Simulation summary

Task: estimate the r²SCAN result for zincite (zinc(II) oxide).
Answer: rate of change of band-gap energy with temperature at room temperature -0.40 meV/K, zero-point renormalization of the band gap -228 meV, band gap renormalization at room temperature -300 meV, ΔE$_{g}$ (0 K → 300 K) -72 meV and average electronic contribution to the dielectric constant 4.40
Measurements on it find an electronic permittivity of 3.7 (optical frequencies).

Q: What does r²SCAN give for tetragonal Ag$_{2}$AlBS$_{4}$ [I$\bar{4}$, No. 82]?
A: The explicit (electron-phonon) part of the temperature derivative of the energy gap at room temperature is -0.32 meV/K, the electron-phonon zero-point renormalization of the band gap (fixed lattice) is -109 meV and the phonon-induced band gap shift at room temperature (fixed lattice, including zero-point motion) is -165 meV.

Task: estimate the r²SCAN result for Sr2ZnS3 [Pnma].
Answer: explicit (electron-phonon) part of the temperature derivative of the energy gap at room temperature -0.51 meV/K, electron-phonon zero-point renormalization of the band gap (fixed lattice) -160 meV and phonon-induced band gap shift at room temperature (fixed lattice, including zero-point motion) -254 meV

Q: What does r²SCAN give for cubic BaSrMgTeO$_{6}$ [F$\bar{4}$3m, No. 216]?
A: The rate of change of band-gap energy with temperature at room temperature is -1.03 meV/K, the zero-point renormalization of the band gap is -541 meV, the band gap renormalization at room temperature is -716 meV, the ΔE$_{g}$ (0 K → 300 K) is -175 meV and the average electronic contribution to the dielectric constant is 3.60.